First-principles data

At the HSE06 with spin–orbit coupling level, BaGaSnH (P3m1) shows a undoped conductivity over relaxation time (a, 600 K) of 0.0055 ×10¹⁸ per Ω m s, a undoped conductivity over relaxation time (a, 900 K) of 0.11 ×10¹⁸ per Ω m s, a undoped conductivity over relaxation time (c, 600 K) of 0.00088 ×10¹⁸ per Ω m s and a undoped conductivity over relaxation time (c, 900 K) of 0.021 ×10¹⁸ per Ω m s.

According to HSE06 with spin–orbit coupling, Sc$_{2}$Rh$_{5}$SiB$_{2}$ (P4/mbm) has a undoped conductivity over relaxation time (300 K) of 250 ×10¹⁸ per Ω m s, a undoped conductivity over relaxation time (600 K) of 250 ×10¹⁸ per Ω m s and a undoped conductivity over relaxation time (900 K) of 240 ×10¹⁸ per Ω m s.